{"compound": "amorphous SiO₂ surface with 4.1 OH groups per nm²", "system": "band of the O-H stretch of hydrogen-bonded OH bonded to Si (one mode per cell) at the reacting site after the step O-H* + O-Si(nPr)Cl2* → (O)2Si(nPr)Cl* + HCl (earlier: Si(nPr)Cl3 binds at O-H and loses Cl as HCl), simulation cell of 1.5 nm²", "method": "GGA-PBEsol", "remark": "one small patch, and a learned potential made the glass; the product may have lower forms", "average length of the bonds undergoing the stretching vibration [Å]": 0.985}